Calculated properties

crystal & space group & system & method & remark & substitution energy [eV] \\
\hline
Se & P3$_{1}$21 & substitutional Bi atom, 1 out of 27 & PBE+D3 & doubtful: it includes the strain energy of another functional's geometry & -0.06 \\
GaIn$_{3}$Se$_{3}$S & P3m1 & As-for-S substitution, biaxially strained by -3% in the ordered crystal's own (0001) plane, 1 out of 4 & MACE-MPA-0 (machine-learned potential) & doubtful: it includes the strain energy of another functional's geometry & 1.69 \\
cubic perovskite CsCdF₃ & Pm3̄m & Ag atom occupying a Cd lattice site (AgCd), substitution level 1/7 & DFT (LDA) & doubtful: it includes the strain energy of another functional's geometry & 3.30 \\
ZrHfCN & P4/mmm & Pb-for-Hf substitution, 1 out of 8 & PET-MAD-S 1.6 (machine-learned potential) & - & 6.34 \\
GeHfO$_{4}$ & P6$_{3}$mc & Bi-for-Ge substitution, 1 out of 6 & DFT-PBEsol & doubtful: it includes the strain energy of another functional's geometry & 3.59 \\
Pt$_{2}$MoSi$_{3}$ & Pmc2$_{1}$ & As-for-Si substitution (next to 1 Mo, 5 Pt and 2 Si), 1 out of 12 & DFT-PBEsol & - & 1.15 \\
BPS$_{4}$ & I$\bar{4}$ & Hg-for-B substitution, 1 out of 5 & PET-OMat-S (machine-learned potential) & - & 1.86 \\
FeCr2S4 & I41/amd & Ti substituting for Cr, 1 in 8 & rev-vdW-DF2 & doubtful: it includes the strain energy of another functional's geometry & -1.70 \\
Cu$_{2}$O & Pn$\bar{3}$m & Zn-for-Cu substitution, 1 out of 32 & revPBE & doubtful: it includes the strain energy of another functional's geometry & 0.14 \\
GeC & Cm & Al-for-Ge substitution (site 5 of 5), 1 out of 15 & DFT (LDA) & doubtful: it includes the strain energy of another functional's geometry & 0.33 \\
Hf3ZrSe5Te3 & Pm & P substituting for Se (site 2 of 5), 1 in 10 & SevenNet-0+D3(BJ) (machine-learned potential) & - & 1.36 \\
Al$_{2}$CdO$_{4}$ & I4$_{1}$/amd & Cu-for-Cd substitution, 1 out of 4 & DFT-r2SCAN & doubtful: it includes the strain energy of another functional's geometry & 1.37 \\
Sn$_{3}$Ba$_{5}$ & Fmmm & In-for-Sn substitution (8-fold site), 1 out of 12 & DFT-PBEsol & - & 1.02 \\
Hf$_{2}$CSn MAX phase & P6$_{3}$/mmc & In-for-Sn substitution, 1 out of 8 & DFT-PBEsol & - & 0.20 \\
Zn$_{2}$Pt & Fm$\bar{3}$m & Cu-for-Pt substitution, 1 out of 8 & SevenNet-0 (machine-learned potential) & - & 1.27 \\
Ti$_{3}$TaSi$_{4}$ & Pmmm & Al-for-Si substitution (site 1 of 2), 1 out of 16 & DFT-PBEsol & - & 0.39 \\
Si$_{2}$GeC & P6$_{3}$mc & As-for-C substitution, 1 out of 8 & DFT-PBE & - & -0.54 \\
HfTaNb4N6 & Pm & P substituting for N (next to 1 Hf, 3 Nb and 2 Ta), 1 in 12 & MACE-MPA-0 (machine-learned potential) & - & 2.75 \\
y-Y$_{2}$Si$_{2}$O$_{7}$ & - & In-for-Si substitution (site 2 of 2), 1 out of 8 & MACE-MPA-0 (machine-learned potential) & - & 6.36 \\
WMoAl10 & P312 & Ga substituting for Al (site 5 of 5), 1 in 30 & DFT-PBEsol & doubtful: it includes the strain energy of another functional's geometry & 0.16 \\
gamma-InSe & - & Ga-for-In substitution (site 1 of 2), 1 out of 14 & DFT (LDA) & doubtful: it includes the strain energy of another functional's geometry & -0.04 \\
MoTiS$_{4}$ & P$\bar{6}$m2 & N-for-S substitution (next to 3 Ti), 1 out of 16 & PET-OMAD-S (machine-learned potential) & doubtful: it includes the strain energy of another functional's geometry & 0.74 \\
Al8As7Bi & Pmm2 & Ga substituting for Al (site 4 of 6), 1 in 16 & DFT-PBEsol & - & 0.28 \\
Ti$_{3}$LiS$_{6}$ & P$\bar{3}$m1 & vanadium-for-Ti substitution (site 1 of 2), 1 out of 12 & optB88-vdW & doubtful: it includes the strain energy of another functional's geometry & 1.41 \\
laitakarite (Bi$_{4}$Se$_{3}$) & - & Sb-for-Bi substitution (next to 6 Se), 1 out of 16 & PBE+D3 & - & 0.31 \\
ZnBeO$_{2}$ & I$\bar{4}$2d & Al-for-Zn substitution, 1 out of 8 & SevenNet-l3i5+D3(BJ) (machine-learned potential) & - & -1.90 \\
Bi$_{2}$Pt$_{2}$YGd & R3m & Sr-for-Y substitution, 1 out of 4 & DFT-PBEsol & - & 1.14 \\
GaN & - & W-for-Ga substitution, +0.75% biaxial strain in the (0001) plane, 1/18 doping & DFT-PBEsol & doubtful: it includes the strain energy of another functional's geometry & 4.08 \\
Pd$_{2}$Ir & P$\bar{3}$m1 & Co-for-Ir substitution, 1 out of 9 & MACE-MPA-0 (machine-learned potential) & - & 0.02 \\
Al$_{2}$GaPAs$_{2}$ & Cm & Se-for-P substitution, 1 out of 6 & vdW-DF-cx & doubtful: it includes the strain energy of another functional's geometry & 0.64 \\
Cs2S3 & Cc & P substituting for S (4-fold site), 1 in 18 & DFT-PBEsol & - & 0.20 \\
ordered SnS$_{1.5}$Se$_{0.5}$ & P2/m & Cl-for-Se substitution, 1 out of 4 & PBE+D3(BJ) & - & -0.61 \\